Computed values

According to DFT (r2SCAN), Sr4Ir2O9 [P-3m1] has an average volume per atom of 14.6 Å³ per atom.
According to r2SCAN+rVV10, the (112̄0) HfAuIn surface [P6̄m2, No. 187] (7.0 Å thick layer) has a DOS near EF (about ±0.2 eV) of 0.780 states/eV per atom.
At the PET-OMat-S (machine-learned potential) level, Al5NP3As [Imm2] shows a ΔHf of -0.59 eV atom⁻¹.
According to r2SCAN+SOC, Hf_Zr (6-fold site) in Sc₂Zr₃C₄ [C2/m, No. 12] (1 out of 9) has a substitution energy E_sub of -0.13 eV.